| crystal | symmetry | case | functional | remark | isotropic part of the ⁷⁵As hyperfine interaction [MHz] | ⁷⁵As anisotropic hyperfine constant b (A∥ = a + 2b) [MHz] |
|---|---|---|---|---|---|---|
| zinc-blende GaAs | F-43m | Pt on Ga's site, charge +1, spin 1, about Cs symmetry, nucleus: As with 4 Ga at 2.45 to 2.46 Å, 6.18 Å from the atom with the most spin | PBEsol on HSE06 geometries | the ground state is unsure; sensitive to the k-mesh; the isotropic part lacks core polarization; in a test radical the isotropic part was over 25% off the all-electron value | 22.5 | 4.11 |